DFT results

Formula  Space group  Functional  Result
LaCuPt4  Cmmm  DFT-r2SCAN  mean nearest-neighbour (NN) distance of platinum for a coordination number of 6 2.682 Å
TaPtSe$_4$  No. 15  PBE+D3(BJ)  mean nearest-neighbour (NN) distance of platinum for a coordination number of 6 2.565 Å
Pd$_3$PtHg$_2$Te$_6$  No. 12  DFT-PBEsol  mean nearest-neighbour (NN) distance of platinum for a coordination number of 6 2.696 Å; mean nearest-neighbour (NN) distance of palladium for a coordination number of 6 2.705 Å
Pt$_4$S$_3$Se$_3$Te$_2$  No. 6  DFT-PBEsol  mean nearest-neighbour (NN) distance of platinum for a coordination number of 6 2.511 Å